First-principles data

Within PBEsol, Ir2ZnAl (P4/mmm) is found to have a unit-cell edge length a of 4.228 angstrom, a unit cell dimension c of 2.996 angstrom, a crystallographic density Dx of 14.78 g cm⁻³, a mean nearest-neighbour (NN) spacing of 2.591 angstrom and an average distance from Zn to its 8 nearest neighbors of 2.591 angstrom.
Within HSE06, Br replacing Se (Br_{Se}) (site 4 of 4) in KLaGeSe4 (P21) (1 of 16 replaced) (remark: doubtful: it includes the strain energy of another functional's geometry) is found to have a ΔE_sub of 0.78 eV.
Within PBEsol0, Sc3In2GaN6 (scandium indium gallium nitride) (P-3m1) is found to have a theoretical largest Eg near the Fermi energy of 2.322 eV and a theoretical energy gap between occupied and unoccupied states of 2.322 eV.
Within PBEsol, Zr replacing Sn (Zr_{Sn}) in chalcopyrite ZnSnAs2 (1 of 8 replaced) is found to have a ΔE_sub of -0.26 eV.
Within r2SCAN, the (11-20) intermetallic CaPtGa surface (P-6m2) (film thickness 6.4 Å) is found to have a density of states within about 0.2 eV of the Fermi energy of 0.577 states/eV per atom.
Within PBEsol, the (110) surface of ScHfCu (I4mm) (8.9 Å film) is found to have a surface formation energy of 1.52 J/m².
Within HSE06, ordered AlAs0.4Sb0.6 (Cm) is found to have a shortest interatomic distance d_min of 2.472 angstrom.
Within HSE06, a (101) film of FePt4Pd (about 11 Å thick) is found to have a density of states within about 0.2 eV of the Fermi energy of 0.468 states/eV per atom, a spin polarization near EF of -27.23 % and a max. atomic spin moment ms of 3.719 μ_B.